We ran DFT (PBEsol) on TaNi$_{2}$Au (No. 69) and found that its bulk elastic modulus is 233 GPa.

When Ti$_{3}$Nb$_{3}$Ge$_{2}$Si (No. 189) is calculated with DFT (PBEsol), the bulk elastic modulus is 176 GPa.

We ran r2SCAN meta-GGA on CuAgMnSiS$_{4}$ (No. 82) and found that its bulk elastic modulus is 74 GPa.

We ran PET-OMAD-S (machine-learned potential) on MgY2S3 (P-3m1) and found that its bulk elastic modulus is 88 GPa.

We ran PET-MAD-S 1.6 (machine-learned potential) on RuPtZnAl (No. 216) and found that its bulk elastic modulus is 193 GPa.

We ran PET-OMat-S (machine-learned potential) on Mo3W5Cr (Imm2) and found that its bulk elastic modulus is 272 GPa.

We ran DFT (PBEsol) on AgHg$_{2}$GaS$_{4}$ (No. 121) and found that its bulk elastic modulus is 65 GPa.

When MnV$_{3}$Cr$_{3}$Ru (No. 47) is calculated with SevenNet-l3i5 (machine-learned potential), the bulk elastic modulus is 220 GPa.